Calculated properties

In5P3Te3 in Pmm2 | r2SCAN+rVV10 | 5s orbital population per In atom (occupied states) 1.1 | occupied In 5s band center relative to the Fermi level -7.01 eV | 5p orbital population per In atom (occupied states) 1.7 | 3p orbital population per P atom (occupied states) 3.8 | occupied P 3p band center relative to the Fermi level -3.82 eV | 5s orbital population per Te atom (occupied states) 1.7
NiMn3Cr2(PO4)6 in P1 | r2SCAN+U | principal EFG component V_zz at the Ni site 0.97 ×10²¹ V/m² | EFG asymmetry parameter η at the Ni site 0.56 | magnitude of the Ni quadrupole coupling constant 3.79 MHz | highest Ni NQR frequency 1.99 MHz
VCoSi in F-43m | r2SCAN shifted to the HSE06 gap | direct-transition absorption coefficient α(589 nm) 6.5 per μm | limiting efficiency of a 0.5-micrometre-thick solar cell based on the direct absorption spectrum 15.9 %
TiNiIrZn in F-43m | DFT (r2SCAN) | mean Bader atomic volume of titanium 8.9 Å^3 | mean Bader atomic volume of nickel 12.8 Å^3 | mean Bader atomic volume of iridium 20.7 Å^3 | mean Bader atomic volume of zinc 11.0 Å^3
KAg2ZnF5 in Immm | DFT (r2SCAN) | E_form -2.04 eV/atom
Yb2MgSi2 in P4/mbm | DFT (r2SCAN) | absorptive part of the interband relative permittivity at 3 eV 14 | absorptive part of the interband relative permittivity at 5 eV 7.3
BaLaFeTiO6 in F-43m | r2SCAN+U | Bader partial charge averaged over Ba sites 1.56 e | Bader partial charge averaged over La sites 2.19 e | Bader partial charge averaged over Fe sites 1.93 e | Bader partial charge averaged over Ti sites 2.36 e | Bader partial charge averaged over O sites -1.34 e
SrPt3 in R-3m | DFT (r2SCAN) | 5d orbital population per Pt atom (occupied states) 9.1 | occupied Pt 5d band center relative to the Fermi level -3.15 eV
BaFe2Nb2(PO4)6 in P2_1/c | r2SCAN+U | principal EFG component V_zz at the Nb site -1.46 ×10²¹ V/m² | EFG asymmetry parameter η at the Nb site 0.53 | magnitude of the Nb quadrupole coupling constant 11.3 MHz | highest Nb NQR frequency 1.84 MHz
Hf3NiZn2Al3 in P-62m | DFT (r2SCAN) | volume-specific absorption cross-section σ_abs/V of a small sphere in H₂O (400–700 nm) 13 μm²/μm³ | volume-specific absorption cross-section σ_abs/V of a small sphere in H₂O (700–1350 nm) 3.9 μm²/μm³
C13H13ClN2O in P-1 | r2SCAN+rVV10 shifted to the HSE06 gap | n(589 nm) at 43° from the b axis 1.56 | principal index of refraction at λ = 589 nm with vibration direction 40° from c 2.22 | n(589 nm) at 37° from the a axis 2.28
C7H5CaNO5 in P2_1/c | r2SCAN with spin–orbit coupling | valence-band spin splitting Δ_v 0.00 meV | VB spin-splitting coefficient α 0.00 eV Å | conduction-electron spin splitting 0.00 meV | conduction band spin splitting parameter α_c 0.00 eV Å
K2TeO3 (potassium tellurite) in P-3 | hybrid DFT (HSE06) | theoretical band gap E_g 4.76 eV
Mn2GeS4 in Pnma | DFT (r2SCAN) | principal EFG component V_zz at the Ge site -2.14 ×10²¹ V/m² | EFG asymmetry parameter η at the Ge site 0.51 | magnitude of the Ge quadrupole coupling constant 10.2 MHz | highest Ge NQR frequency 1.66 MHz
KAlVF6 in Imma | r2SCAN+U | average volume per atom 13.9 Å³/atom
FrRa2Co2F9 in R3m | r2SCAN+U | m*_DOS (electrons) 22 m_e | effective DOS N_c (T = 300 K) 2.6e+21 per cm³ | CB1–CB2 separation within the CBM spin channel 0.87 eV | energy distance to the bottom of the conduction band of opposite spin 0.02 eV | m_h* (DOS) 28 m_e | effective DOS N_v (T = 300 K) 3.8e+21 per cm³